{"compound": "wurtzite-phase ZnO(0001) hydroxylated to a coverage of 5.6 bridge-bonded OH per nm²", "system": "reaction O-H* + Hf(NMe2)4 → O-Hf(NMe2)3* + HNMe2 (Hf(NMe2)4 = tetrakis(dimethylamido)hafnium), 1.08 nm² cell", "method": "r²SCAN+rVV10", "remark": "crowded by its periodic images; the polar slab has an unscreened field", "dTS(H–N) of the bond formed in the reaction [Å]": 2.20, "dTS(Hf–O) of the bond formed in the reaction [Å]": 2.16, "O–H separation at the saddle point for the bond that breaks [Å]": 0.97, "Hf–N separation at the saddle point for the bond that breaks [Å]": 3.27, "lower limit on the imaginary-mode wavenumber at the TS [cm^-1]": 110, "ZPE correction to the transition-state energy, relative to the separated reactants [eV]": 0.12}
{"compound": "non-crystalline SiO2 with 4.1 surface OH per nm²", "system": "reaction O-H* + (O)2Hf(C5H5)(NMe2)* → (O)3Hf(C5H5)* + HNMe2 (later ligand exchange; following O-H* + HfCp(NMe2)3 → O-Hf(C5H5)(NMe2)2* + HNMe2 and then O-H* + O-Hf(C5H5)(NMe2)2* → (O)2Hf(C5H5)(NMe2)* + HNMe2; the grafted Hf is bonded to two O of the surface), 1.45 nm² cell", "method": "r²SCAN+rVV10", "remark": "one patch of a glass that a learned potential made", "d(H–N) at the TS (bond formed) [Å]": 1.58, "d(Hf–O) at the TS (bond formed) [Å]": 2.30, "transition-state interatomic distance of the O–H bond broken in the reaction [Å]": 1.25, "transition-state interatomic distance of the Hf–N bond broken in the reaction [Å]": 2.15, "lower bound on ν‡ (imaginary mode, absolute value) [cm^-1]": 1520}
{"compound": "OH-terminated wz-CoO(0001), 5.7 bridge-bonded OH per nm², a model for cobalt's native oxide", "system": "reaction C6H6N* + H2O → aniline + OH* at a full inhibitor layer of aniline (bound by aniline + OH* → C6H6N* + H2O; 3.6 per nm²), 1.40 nm² cell", "method": "r²SCAN+rVV10", "dTS(H–N) of the bond formed in the reaction [Å]": 1.22, "dTS(O–Co) of the bond formed in the reaction [Å]": 1.96, "O–H separation at the saddle point for the bond that breaks [Å]": 1.27, "N-Co interatomic distance at the TS geometry (shorter of two bonds broken in the reaction) [Å]": 2.02, "nitrogen–cobalt distance in the transition state for the longer of the two such bonds broken in the reaction [Å]": 3.43, "lower limit on the imaginary-mode wavenumber at the TS [cm^-1]": 503}
{"compound": "amorphous Si3N4 with 4.3 NH2 and 4.3 NH per 100 Å² of surface", "system": "reaction N-H* + SiMe3(NMe2) → N-SiMe3* + HNMe2 (SiMe3(NMe2) = (dimethylamino)trimethylsilane), 1.16 nm² cell", "method": "r²SCAN+rVV10", "remark": "one patch of a glass that a learned potential made; the slab has a lower form", "dTS(H–N) of the bond formed in the reaction [Å]": 1.10, "dTS(Si–N) of the bond formed in the reaction [Å]": 2.41, "N–H separation at the saddle point for the bond that breaks [Å]": 1.58, "Si–N separation at the saddle point for the bond that breaks [Å]": 1.89, "lower limit on the imaginary-mode wavenumber at the TS [cm^-1]": 195, "ZPE correction to the transition-state energy, relative to the separated reactants [eV]": 0.03}
{"compound": "non-crystalline HfO2 with 6.7 surface OH per nm²", "system": "reaction O-H* + O-Hf(NMe2)3* → (O)2Hf(NMe2)2* + HNMe2 (later ligand exchange; following O-H* + Hf(NMe2)4 → O-Hf(NMe2)3* + HNMe2; the grafted Hf is bonded to one O and one OH of the surface), 1.19 nm² cell", "method": "r²SCAN+rVV10", "remark": "one patch of a glass that a learned potential made", "d(H–N) at the TS (bond formed) [Å]": 1.50, "transition-state interatomic distance of the O–H bond broken in the reaction [Å]": 1.09, "transition-state interatomic distance of the Hf–N bond broken in the reaction [Å]": 2.18, "lower bound on ν‡ (imaginary mode, absolute value) [cm^-1]": 73}
{"compound": "AlN(10-10) passivated with NH2 on Al and H on N, one on each top-layer atom", "system": "reaction N-H* + SiMe3(NMe2) → N-SiMe3* + HNMe2 (first ligand exchange), 0.93 nm² cell", "method": "r²SCAN+rVV10", "d(H–N) at the TS (bond formed) [Å]": 1.17, "d(Si–N) at the TS (bond formed) [Å]": 2.23, "transition-state interatomic distance of the N–H bond broken in the reaction [Å]": 1.44, "transition-state interatomic distance of the Si–N bond broken in the reaction [Å]": 1.94, "lower bound on ν‡ (imaginary mode, absolute value) [cm^-1]": 739}
{"compound": "bare TiN(100) slab", "system": "reaction SiMe3(NMe2) → C5H14NSi* + H* (by C-H scission, with the H going to the surface's N; SiMe3(NMe2) = (dimethylamino)trimethylsilane), 1.16 nm² cell", "method": "r²SCAN+rVV10", "dTS(H–N) of the bond formed in the reaction [Å]": 1.22, "C–H separation at the saddle point for the bond that breaks [Å]": 1.53, "lower limit on the imaginary-mode wavenumber at the TS [cm^-1]": 1011}
{"compound": "pristine Mo(110)", "system": "reaction C3H10NSi* + H2 → C3H11NSi + H* at a full inhibitor layer of hexamethyldisilazane (bound by SiMe3(NHSiMe3) → SiC3H10N* + SiC3H9*; 1.3 per nm²), 1.54 nm² cell", "method": "r²SCAN+rVV10", "dTS(H–N) of the bond formed in the reaction [Å]": 1.36, "interatomic H–H distance at the TS for a bond that breaks [Å]": 2.12, "N-Mo interatomic distance at the TS geometry (shorter of two bonds broken in the reaction) [Å]": 2.22, "nitrogen–molybdenum distance in the transition state for the longer of the two such bonds broken in the reaction [Å]": 2.56, "lower limit on the imaginary-mode wavenumber at the TS [cm^-1]": 1367, "ZPE correction to the transition-state energy, relative to the separated reactants [eV]": 0.04}
{"compound": "pristine Ru(0001) surface", "system": "reaction NH3 → NH2* + H* (dissociative adsorption), 1.01 nm² cell", "method": "r²SCAN+rVV10", "transition-state interatomic distance of the H–N bond broken in the reaction [Å]": 1.41, "lower bound on ν‡ (imaginary mode, absolute value) [cm^-1]": 1247}
{"compound": "non-crystalline Al2O3 with 7.2 surface OH groups per square nanometer", "system": "reaction O-H* + SiMe3(NMe2) → O-SiMe3* + HNMe2 (SiMe3(NMe2) = (dimethylamino)trimethylsilane), 1.11 nm² cell", "method": "r²SCAN+rVV10", "remark": "one patch of a glass that a learned potential made; the saddle may be that of another motion; the slab has a lower form", "dTS(H–N) of the bond formed in the reaction [Å]": 1.04, "dTS(Si–O) of the bond formed in the reaction [Å]": 2.71, "O–H separation at the saddle point for the bond that breaks [Å]": 1.99, "Si–N separation at the saddle point for the bond that breaks [Å]": 1.88, "lower limit on the imaginary-mode wavenumber at the TS [cm^-1]": 66, "ZPE correction to the transition-state energy, relative to the separated reactants [eV]": 0.15}
{"compound": "Ge(100)-(2×1):H, one H per surface dimer atom", "system": "reaction Ge-H* + Hf(NMe2)4 → Ge-Hf(NMe2)3* + HNMe2 (ligand exchange on a hydrogen-ended surface), 1.28 nm² cell", "method": "r²SCAN+rVV10", "d(H–N) at the TS (bond formed) [Å]": 1.46, "d(Hf–Ge) at the TS (bond formed) [Å]": 4.40, "transition-state interatomic distance of the Ge–H bond broken in the reaction [Å]": 1.74, "transition-state interatomic distance of the Hf–N bond broken in the reaction [Å]": 2.13, "lower bound on ν‡ (imaginary mode, absolute value) [cm^-1]": 734}
{"compound": "hydroxylated m-ZrO2(-111) slab carrying 4.5 bridging OH per nm²", "system": "reaction O-H* + Hf(NEtMe)4 → O-Hf(NEtMe)3* + HNEtMe (Hf(NEtMe)4 = tetrakis(ethylmethylamido)hafnium), 1.33 nm² cell", "method": "r²SCAN+rVV10", "dTS(H–N) of the bond formed in the reaction [Å]": 1.59, "dTS(Hf–O) of the bond formed in the reaction [Å]": 2.17, "O–H separation at the saddle point for the bond that breaks [Å]": 1.03, "lower limit on the imaginary-mode wavenumber at the TS [cm^-1]": 80}
{"compound": "non-crystalline InGaZnO4 with 6.9 surface OH groups per square nanometer", "system": "reaction O-H* + Hf(NMe2)4 → O-Hf(NMe2)3* + HNMe2 (Hf(NMe2)4 = tetrakis(dimethylamido)hafnium), 1.16 nm² cell", "method": "r²SCAN+rVV10", "remark": "one patch of a glass that a learned potential made; the slab has a lower form", "dTS(H–N) of the bond formed in the reaction [Å]": 1.45, "dTS(Hf–O) of the bond formed in the reaction [Å]": 2.18, "O–H separation at the saddle point for the bond that breaks [Å]": 1.11, "Hf–N separation at the saddle point for the bond that breaks [Å]": 2.25, "lower limit on the imaginary-mode wavenumber at the TS [cm^-1]": 478, "ZPE correction to the transition-state energy, relative to the separated reactants [eV]": 0.04}
{"compound": "otherwise clean GaN(11-20)", "system": "reaction CH3* → CH2* + H* (decomposition of an adsorbed fragment; the group's H moves to a surface N atom that is three or more bonds from its site, and its C atom bonds to a surface Ga atom that is two bonds from its site) at two bonded surface atoms (Ga-CH3 and N-H), 1.14 nm² cell", "method": "r²SCAN+rVV10", "remark": "a structure isn't fully relaxed", "d(H–N) at the TS (bond formed) [Å]": 1.08, "d(C–Ga) at the TS (bond formed) [Å]": 3.01, "transition-state interatomic distance of the C–H bond broken in the reaction [Å]": 1.85, "lower bound on ν‡ (imaginary mode, absolute value) [cm^-1]": 298}
{"compound": "bare W(110)", "system": "reaction C6H6N* + H2 → aniline + H* at a full inhibitor layer of aniline (bound by aniline → C6H6N* + ½ H2; 2.0 per nm²), 1.48 nm² cell", "method": "r²SCAN+rVV10", "remark": "the saddle covers only part of the step", "dTS(H–N) of the bond formed in the reaction [Å]": 1.38, "interatomic H–H distance at the TS for a bond that breaks [Å]": 2.52, "N-W interatomic distance at the TS geometry (shorter of two bonds broken in the reaction) [Å]": 2.30, "nitrogen–tungsten distance in the transition state for the longer of the two such bonds broken in the reaction [Å]": 3.22, "smallest of the 10 scissile carbon–tungsten bond distances at the transition state [Å]": 2.18, "longest of the 10 scissile C–W bond lengths in the TS geometry [Å]": 3.34}
{"compound": "hexagonal La2O3(0001) hydroxylated to 10.0 OH/nm²", "system": "reaction O-H* + ZrCp(NMe2)3 → O-Zr(C5H5)(NMe2)2* + HNMe2 (first ligand exchange), 1.20 nm² cell", "method": "r²SCAN+rVV10", "d(H–N) at the TS (bond formed) [Å]": 1.37, "d(Zr–O) at the TS (bond formed) [Å]": 2.19, "transition-state interatomic distance of the O–H bond broken in the reaction [Å]": 1.15, "transition-state interatomic distance of the Zr–N bond broken in the reaction [Å]": 2.38, "lower bound on ν‡ (imaginary mode, absolute value) [cm^-1]": 774}